DFT results

cadmium carbonate in Pnma by PBEsol → electron effective mass 0.57 electron masses